Formula & Case & Method & Remark & Result \\
\hline
Si(100)-(2×1):H,NH2 (one of each per dimer, NH2 at the same end of every dimer in a row) & band of the rock of CH3 bonded to Si (the 2nd highest in wavenumber of 3 such; 2 modes per cell) at the reacting site after the step N-H* + SiMe3(NMe2) → N-SiMe3* + HNMe2, supercell cross-section 1.2 nm² & PBEsol & not checked against measurements; the product may have lower forms; rough, from few k-points & I_IR per cell (in-plane, x + y) 60 km/mol \\
amorphous SiO2 with 4.1 OH/nm² & band of the rock of CH3 bonded to Si (mixed with the antisymmetric Si-C stretch of CH3 bonded to Si; the 3rd highest in wavenumber of 3 such; 3 modes per cell) at the reacting site after the step O-H* + SiMe3(OEt) → O-SiMe3* + EtOH, supercell cross-section 1.5 nm² & PBEsol & not checked against measurements; one small patch, and a learned potential made the glass; the product may have lower forms & surface-normal component of the infrared intensity per cell 0.4 km/mol \\